First-principles data

amorphous InGaZnO4, O atom (bonded to 1 In and 2 Zn; 2.67 Å from the defect) at an O vacancy (charge +2; the missing O was bonded to 1 In, 1 Ga and 1 Zn; nearest metals Ga at 2.1 Å, Zn at 2.1 Å, In at 2.5 Å, Ga at 3.0 Å and Zn at 3.4 Å) | HSE06 on r2SCAN geometries (remark: such values missed their lab check; a learned potential made the glass) | nuclear quadrupole coupling constant C_Q of ¹⁷O: 5.31 MHz